We ran DFT (PBEsol) on MgBeZn2S4 (R3m) and found that its directionally averaged hole effective mass (harmonic mean) is 0.522 mₑ, its G_VRH is 30.60 GPa, its aggregate Young's modulus Y (VRH) is 80.81 GPa, its stiffness matrix element C11 is 121.2 GPa and its stiffness matrix element C12 is 52.25 GPa.

We ran DFT-LDA on MgTiIrIn (F-43m, no. 216) and found that its directionally averaged hole effective mass (harmonic mean) is 0.707 mₑ, its G_VRH is 44.82 GPa, its aggregate Young's modulus Y (VRH) is 122.9 GPa, its stiffness matrix element C11 is 180.5 GPa and its stiffness matrix element C12 is 147.4 GPa.